{"formula": "the reaction Ru(dmbd)(CO)3* + O* → Ru(dmbd)(CO)2* + CO2* on Ru(0001) precovered with 5.0 O per nm²", "case": "1.59 nm² cell, dmbd: 2,3-dimethylbutadiene", "xc": "optB88-vdW//rev-vdW-DF2", "remark": "the same calculation in rev-vdW-DF2 missed its lab check on clean surfaces' barriers; only an estimate, as no saddle converged", "E_act vs. separately adsorbed reactants [eV]": 1.79}
{"formula": "CH2C* + O* -> CHC* + OH* on Rh (211)", "xc": "rev-vdW-DF2", "remark": "this method missed its lab check", "E_act vs. separately adsorbed reactants [eV]": 1.19}
{"formula": "surface reaction H2* + F* → HF* + H* on the Si-terminated tetragonal MoSi2(112) surface", "xc": "optB88-vdW//rev-vdW-DF2", "remark": "the same calculation in rev-vdW-DF2 missed its lab check", "E_act vs. separately adsorbed reactants [eV]": 1.75}
{"formula": "CH3CHC(O)CHCHCHC* + O* -> CH3CHC(O)CCHCHC* + OH* on Ir (111)", "xc": "optB88-vdW//rev-vdW-DF2", "remark": "the same calculation in rev-vdW-DF2 missed its lab check", "E_act vs. separately adsorbed reactants [eV]": 1.20}
{"formula": "β-Mo2N(001) surface reaction MoO(NH2)Cl4(ad) + H(ad) → MoO(NH2)Cl3(ad) + HCl(ad) (Mo/N termination)", "xc": "r²SCAN+rVV10//rev-vdW-DF2", "remark": "the same calculation in rev-vdW-DF2 missed its lab check; may include the slab's own magnetism; a much lower path may exist; only an estimate, as no saddle converged", "E_act vs. separately adsorbed reactants [eV]": 1.41}
{"formula": "the reaction MoF6* + SiCl3* → MoF5* + SiCl3F* on Si-terminated Mo3Si(110)", "xc": "RPBE//rev-vdW-DF2", "remark": "the saddle is only one stage's, and another may be higher; DFT didn't follow the whole path", "E_act vs. separately adsorbed reactants [eV]": 1.74}
{"formula": "CH3C(CH)O* + O* -> CH3C(C)O* + OH* on Co (0001)", "xc": "optB88-vdW//rev-vdW-DF2", "remark": "the same calculation in rev-vdW-DF2 missed its lab check", "E_act vs. separately adsorbed reactants [eV]": 1.34}
{"formula": "CCHC(C)O* + O* -> CCC(C)O* + OH* on Mo (110)", "xc": "RPBE//rev-vdW-DF2", "E_act vs. separately adsorbed reactants [eV]": 2.29}
{"formula": "the reaction NH3* + I* → NH2* + HI* on Ni/Si-terminated NiSi(111)", "xc": "r²SCAN+rVV10//rev-vdW-DF2", "remark": "the same calculation in rev-vdW-DF2 missed its lab check", "E_act vs. separately adsorbed reactants [eV]": 1.71}
{"formula": "the reaction NbI* + H* → Nb* + HI* on Si-terminated NbSi2(10-12)", "xc": "rev-vdW-DF2", "remark": "this method missed its lab check", "E_act vs. separately adsorbed reactants [eV]": 2.51}
{"formula": "the reaction WOCl4* + SiH3* → WOCl3* + SiH3Cl* on W(110)", "xc": "rev-vdW-DF2", "remark": "this method missed its lab check", "E_act vs. separately adsorbed reactants [eV]": 0.69}
{"formula": "surface reaction Al(CH3CH(CH2)CH3)(ads) + H(ads) → Al(ads) + CH3CH(CH3)CH3(ads) on RhAl(110) with Al/Rh termination", "xc": "r²SCAN+rVV10//rev-vdW-DF2", "remark": "the same calculation in rev-vdW-DF2 missed its lab check", "E_act vs. separately adsorbed reactants [eV]": 1.79}
{"formula": "the reaction N2H4* + Br* → NH2NH* + HBr* on N/Ti-terminated TiN(100)", "xc": "optB88-vdW//rev-vdW-DF2", "remark": "the same calculation in rev-vdW-DF2 missed its lab check; freeing the products takes more than this barrier; a lower minimum lies just before the saddle; only an estimate, as no saddle converged; a reactant or product has no intact minimum", "E_act vs. separately adsorbed reactants [eV]": 1.50}
{"formula": "conversion of Al(CH3CH(CH2)CH3)3* and Ti(CH3)Cl3* to Al(CH3CH(CH2)CH3)3Cl* and Ti(CH3)Cl2* on aluminum-terminated γ-TiAl(110)", "xc": "RPBE//rev-vdW-DF2", "remark": "the saddle is only one stage's, and another may be higher; DFT didn't follow the whole path", "E_act vs. separately adsorbed reactants [eV]": 0.20}
{"formula": "migration of one CH3CH(CH2)CH3 group from surface-bound Al(CH3CH(CH2)CH3)3Cl to surface-bound RuCl(CO)3 to produce Al(CH3CH(CH2)CH3)2Cl* and Ru(CH3CH(CH2)CH3)Cl(CO)3* on the Al-terminated RuAl(100) slab", "xc": "r²SCAN+rVV10//rev-vdW-DF2", "remark": "the same calculation in rev-vdW-DF2 missed its lab check; a much lower path may exist", "E_act vs. separately adsorbed reactants [eV]": 2.00}
{"formula": "IrCl(CO)3* + AlCl3* -> Ir(CO)3* + AlCl4* on Al/Ir-terminated IrAl (110)", "xc": "RPBE//rev-vdW-DF2", "remark": "only an estimate, as no saddle converged; further bonds break past the saddle", "E_act vs. separately adsorbed reactants [eV]": 0.44}